MS2 run on O₆Sr₂TiZr (space group P4mm) (remark: doubtful: it includes the strain energy of another functional's geometry) finished: E − E(Pmm2) = -1.25 meV per atom
r²SCAN run on O₆Pb₂TiZr (space group P4mm) finished: E − E(Pmm2) = -9.08 meV per atom
EAM (force field) run on CoFe (space group R-3m) finished: E − E(Pmm2) = 35.68 meV per atom
PBE run on Ta2O5 (space group I4/mmm) (remark: doubtful: it includes the strain energy of another functional's geometry) finished: E − E(Pmm2) = 57.54 meV per atom